Computed values

| Formula | System | Method | Remark | Result |
|---|---|---|---|---|
| 4H-SiC (P63mc) with Te on 1.56% of the C sites (7.6×10²⁰ cm⁻³) | periodic array of neutral dopants, site beside 4 Si (hexagonal), at the undoped r2SCAN lattice, second-lowest competing form, moved to the site beside 4 Si (quasi-cubic), site symmetry m | r2SCAN | not checked against measurements | energy relative to the preferred form with site symmetry m 0.22 eV; mean Te nearest-neighbour bond length 2.391 Å; shortest Te nearest-neighbor distance 2.351 Å; maximum nearest-neighbour distance of Te 2.503 Å; displacement of the Te atom from its ideal lattice site 0.16 Å |
| monoclinic β-Ga$_{2}$O$_{3}$ (C2/m) with 8.33% of the Ga atoms replaced by Ta (3.2×10²¹ cm⁻³) | periodic array of neutral dopants, site beside 6 O, at the undoped r2SCAN lattice, a competing form, moved to the site beside 4 O, site symmetry m | r2SCAN | not checked against measurements | energy relative to the preferred form with site symmetry m 0.85 eV; mean Ta nearest-neighbour bond length 1.963 Å; shortest Ta nearest-neighbor distance 1.854 Å; maximum nearest-neighbour distance of Ta 2.056 Å; displacement of the Ta atom from its ideal lattice site 0.37 Å |